Computed values

Formula, Symmetry, System, Functional, Result
CoPd4, "I4/m, No. 87", spins alternating (110) planes, r2SCAN meta-GGA, magnetic moment 0.0 μB/atom
Rb2MgCdF6, "Fm-3m, No. 225", +2% biaxial strain in the (001) plane, DFT (PBEsol), volume 16 Å³/atom
BaPdMnGa, R3m, -, SevenNet-0 (machine-learned potential), formation energy -0.3 eV/atom
C10H6O6, "C2/c, No. 15", at 1.5 GPa, r2SCAN+rVV10, hole mass (harmonic mean over directions) 2.315 m_e